Computed values

When SiMe3(NMe2) adsorbed on Ge(111), with one H on each top Ge atom (molecularly adsorbed at 0.80 per nm²) is calculated with ωB97M-V//r2SCAN+rVV10 (remark: not checked against measurements), the adsorption energy (negative if bound) is -0.47 eV.
When gaseous BH2(iPr) (name: isopropylborane) is calculated with G0W0@ωB97X-D3(BJ)//ωB97X-D3(BJ) (remark: not checked against measurements), the EB of occupied level 9 (numbered from the HOMO, degenerate levels grouped) is 22.4 eV and the EB of occupied level 10 (numbered from the HOMO, degenerate levels grouped) is 25.0 eV.